DFT results

Ta_W at the (103)[010] symmetric tilt grain boundary in C11b WSi₂ (preferred segregation site, areal solute density 1/1.00 nm⁻²) was studied in r2SCAN, where its distance from the Ta solute to the nearest Si atom equals 2.61 Å, its distance from the Ta solute to the nearest W atom equals 3.20 Å, its Bader charge on the Ta solute atom equals 0.84 e and its Voronoi volume of the Ta solute equals 13.7 Å^3.